First-principles data

bare Ir(111), surface Ir atom (bonded to 9 Ir, and to N and Ti of the adsorbate; 0.2 Å above the adsorbate-free surface's top heavy atom) beside the adsorbed product of the step Ti(NMe2)3* → Ti(NMe2)2* + NMe2* (earlier: Ti(NMe2)4 dissociates at its bond to NMe2), coverage 0.98 per nm² by PBEsol ΔSCF on r²SCAN+rVV10 geometries (remark: its lab check passed, but had no case like this; the product may have lower forms) => Ir 4f7/2 core-level binding energy (CLBE, Fermi-level reference, aligned to one measured peak) 60.72 eV, iridium 4f7/2 core-electron binding energy shift (ΔCEBE) from the same level in the substrate -0.09 eV